Computed values

monoclinic C4H10N4O2 [P2_1/c, #14] (under +1.8% shear between [010] and [001]) was studied in rVV10 (remark: doubtful), where its electron effective mass equals 2.98 m_e. NaLaZr2O6 [R3] (-2.25% uniaxial strain along [1-100]) was studied in DFT (PBEsol), where its electron effective mass equals 1.34 m_e. cubic rubidium strontium rhodium fluoride RbSrRhF6 [F-43m, #216] was studied in r2SCAN meta-GGA, where its electron effective mass equals 1.91 m_e. Within DFT (PBEsol), orthorhombic MgZn4S4Te [Imm2, #44] is found to have an electron effective mass of 0.16 m_e.